Simulation summary

Formula	Space group	Theory	Result
Ba3TiO5	I4/mcm	r2SCAN meta-GGA	bulk elastic modulus 75 GPa
B20 RhSi(100) surface	P213	r2SCAN meta-GGA	E_vac − EF 4.55 eV